Simulation summary

crystal  symmetry  theory  avg. Bader vol. (Cs) [Å³]  avg. Bader vol. (Mo) [Å³]  avg. Bader vol. (H) [Å³]  avg. Bader vol. (P) [Å³]  avg. Bader vol. (O) [Å³]
CsMoHP2O9  P21/c  r2SCAN  37.8  9.1  1.2  2.9  17.1